Q: What does r2SCAN give for zincblende magnesium telluride?
A: The relative permittivity εr (electronic contribution, averaged over directions) is 4.956, the static refractive index n(0) averaged over directions is 2.226 and the ne − no is 0.000.